r²SCAN run on Mo2IrB2 in Pnnm finished: stiffness coefficient c11 = 524 GPa, stiffness coefficient c12 = 170 GPa, stiffness coefficient c13 = 266 GPa, stiffness coefficient c22 = 567 GPa, stiffness coefficient c23 = 261 GPa, stiffness coefficient c33 = 450 GPa
r²SCAN+rVV10 run on TaTe2 in C2/m finished: stiffness coefficient c46 = 3.7 GPa
r²SCAN run on orthorhombic MnNdB4 in Pbam finished: stiffness coefficient c44 = 166 GPa, stiffness coefficient c55 = 168 GPa, stiffness coefficient c66 = 181 GPa
r²SCAN run on Sc2AgAl3 in Fmmm finished: stiffness coefficient c44 = 70.7 GPa, stiffness coefficient c55 = 63.7 GPa, stiffness coefficient c66 = 66.9 GPa
r²SCAN run on orthorhombic Al6Ni6Y in Immm finished: stiffness coefficient c44 = 58.4 GPa, stiffness coefficient c55 = 100 GPa, stiffness coefficient c66 = 66.7 GPa
r²SCAN+U run on monoclinic Ag3NiP2O8 in C2/m (remark: elastically unstable) finished: stiffness coefficient c44 = 5.2 GPa, stiffness coefficient c55 = 25.4 GPa, stiffness coefficient c66 = 11.3 GPa, stiffness coefficient c15 = 6.6 GPa, stiffness coefficient c25 = -6.7 GPa, stiffness coefficient c35 = -5.0 GPa
r²SCAN+rVV10 run on monoclinic KHC2O4 in P21/c finished: stiffness coefficient c44 = 13.3 GPa, stiffness coefficient c55 = 31.1 GPa, stiffness coefficient c66 = 14.3 GPa, stiffness coefficient c15 = 22.2 GPa, stiffness coefficient c25 = 3.2 GPa, stiffness coefficient c35 = 25.2 GPa
r²SCAN+rVV10 run on trigonal ZnN2F2 in P-3m1 finished: stiffness coefficient c11 = 91.4 GPa, stiffness coefficient c12 = 37.9 GPa, stiffness coefficient c13 = 11.5 GPa, stiffness coefficient c33 = 23.2 GPa, stiffness coefficient c44 = 1.8 GPa, stiffness coefficient c14 = 0.5 GPa
r²SCAN run on triclinic MgS2O7 in P-1 finished: stiffness coefficient c24 = -2.1 GPa, stiffness coefficient c25 = 2.9 GPa, stiffness coefficient c26 = -7.3 GPa, stiffness coefficient c34 = -3.2 GPa, stiffness coefficient c35 = -4.4 GPa, stiffness coefficient c36 = -15.5 GPa
r²SCAN run on orthorhombic Ga4Sc2Y in Immm finished: stiffness coefficient c11 = 117 GPa, stiffness coefficient c12 = 49.8 GPa, stiffness coefficient c13 = 43.6 GPa, stiffness coefficient c22 = 172 GPa, stiffness coefficient c23 = 41.6 GPa, stiffness coefficient c33 = 192 GPa
r²SCAN run on orthorhombic Al3GaCa2 in Pmm2 finished: stiffness coefficient c11 = 32.5 GPa, stiffness coefficient c12 = 32.5 GPa, stiffness coefficient c13 = 31.5 GPa, stiffness coefficient c22 = 139 GPa, stiffness coefficient c23 = 28.1 GPa, stiffness coefficient c33 = 142 GPa
r²SCAN run on monoclinic TiZr2Se4 in C2/m finished: stiffness coefficient c44 = 53.4 GPa, stiffness coefficient c55 = 49.0 GPa, stiffness coefficient c66 = 47.0 GPa, stiffness coefficient c15 = -14.3 GPa, stiffness coefficient c25 = 13.2 GPa, stiffness coefficient c35 = 15.3 GPa
r²SCAN run on orthorhombic Eu2GeB2O8 in Pbcn finished: stiffness coefficient c11 = 308 GPa, stiffness coefficient c12 = 102 GPa, stiffness coefficient c13 = 84.9 GPa, stiffness coefficient c22 = 234 GPa, stiffness coefficient c23 = 75.7 GPa, stiffness coefficient c33 = 174 GPa
r²SCAN+rVV10 run on Ba7As4O in C2/m finished: stiffness coefficient c44 = 25.8 GPa, stiffness coefficient c55 = 11.8 GPa, stiffness coefficient c66 = 10.7 GPa, stiffness coefficient c15 = 8.9 GPa, stiffness coefficient c25 = -1.6 GPa, stiffness coefficient c35 = 0.8 GPa
r²SCAN run on Ag2Sc2SnS6 in C2/m finished: stiffness coefficient c46 = -0.4 GPa
r²SCAN+rVV10 run on Tl2Sn2S5 in C2/c finished: stiffness coefficient c44 = 12.4 GPa, stiffness coefficient c55 = 19.6 GPa, stiffness coefficient c66 = 23.3 GPa, stiffness coefficient c15 = -0.7 GPa, stiffness coefficient c25 = 1.3 GPa, stiffness coefficient c35 = -0.9 GPa